Ge11C (space group C2), (100) surface, 8.1 Å film / WC / work function: 4.51 eV